{"formula": "imidazole adsorbed on Ru(0001), with a quarter layer of O in hcp hollows (2×2)", "case": "non-dissociative adsorption, θ = 0.99 nm⁻²", "xc": "rev-vdW-DF2", "d_min(N_ads-Ru_surf) [angstrom]": 2.17}